Computed values

## corundum (aluminum(III) oxide), complex formed by C at the O position and Ga at the Al position (CO–GaAl), charge +3, spin 1/2, about C1 symmetry, nucleus: Al with 5 O at 1.76 to 2.08 Å and 1 C at 2.16 Å, 2.16 Å from the atom with the most spin
PBEsol on HSE06 geometries results
quadrupole coupling constant C$_{Q}$(²⁷Al): 5.51 MHz
local spin population from Voronoi analysis: 0.037 electrons